Computed values

Within r2SCAN+rVV10, a surface Si atom (bonded to 3 N, and to O of the adsorbate; 1.3 Å below the adsorbate-free surface's top heavy atom) beside adsorbed atomic O on β-Si3N4(10-10) surface with 4.5 NH2 and 4.5 NH groups per nm² (adsorption density 0.76 nm⁻²) (remark: at best metastable, as a reacted form is lower; a bond of the surface opens) is found to have a shortest bond length Si-N of 1.71 Å, a longest bond length Si-N of 1.73 Å and a bond length Si-O (to the adsorbate) of 1.68 Å.